Computed values

- FeC6Si2N6 (space group P-3m1, no. 164): SOGGA11 (remark: doubtful) mean electron mass 2.13 electron masses
- CaPbTe2 (space group P4/mmm, no. 123): HSE06 density 6.193 g/cm³, mean distance to the nearest neighbour 3.224 Å, lattice constant a 4.560 Å, lattice constant c 6.480 Å, mean distance from the Pb site to its 6 nearest neighbours 3.229 Å
- Si2H7NS (space group Cc, no. 9): HSE06 theoretical band gap 4.0 eV
- Cu4Ag2Al9 (space group P-1, no. 2): r2SCAN density of states within about 0.4 eV of the Fermi level 0.296 states/eV per atom, energy relative to the C2 order 0.171 meV/atom
- HgSnS (space group Cmcm, no. 63), at 1 GPa: r2SCAN+rVV10 density of states within about 0.2 eV of the Fermi level 0.081 states/eV per atom
- Ba2CoLiN (space group P4/mmm, no. 123), on the lattice of Ba2CoAgN: PBEsol net moment 0.0 μB per atom
- Ni2AuCuIn8 (space group P422, no. 89): rVV10 density of states within about 0.4 eV of the Fermi level 0.433 states/eV per atom
- HfRuSi (space group P-62m, no. 189): PBEsol+DMFT largest lasting moment of a d shell in the paramagnet 0.057 μB, largest instantaneous moment of a d shell 1.472 μB, mass enhancement of the quasiparticles 1.072